DFT results

Formula & Symmetry & System & Method & Remark & Result \\
\hline
trigonal Ni2Al3 & P-3m1 & mode I cleavage on (10-10), D5_13 structure, cut at an interplanar spacing of 1.16 Å, one fracture surface Al-terminated, the other terminated by both Ni and Al & r2SCAN+rVV10 on r2SCAN geometries & not checked against measurements & relaxed W_sep (1×1 cell, total for the two surfaces) 4.39 J m⁻²; unrelaxed work of separation (both surfaces combined) 4.66 J m⁻²; rigid-block cohesive strength estimated at the separation of maximum traction in r2SCAN 27.0 GPa \\
Ir & Fm-3m & cleavage through a sheet of V on Ir sites in the (111) plane, 3.91 V per nm² or 1 per 4 primitive cells of the plane, neutral cell, cut between atomic planes 2.22 Å apart & RPBE on rescaled r2SCAN geometries & not checked against measurements; may be of another magnetic state & Griffith work of fracture after relaxation (both fracture surfaces together) 4.49 J m⁻² \\
orthorhombic TiGe2 & Fddd & mode I cleavage on (001), C54 cell with b < a < c, bulk layer spacing d = 2.19 Å at the cleavage plane, two mixed Ti–Ge surfaces & r2SCAN+rVV10 on r2SCAN geometries & not checked against measurements; the slab may have begun to change phase, so it may depend on the thickness & relaxed W_sep (1×1 cell, total for the two surfaces) 3.81 J m⁻² \\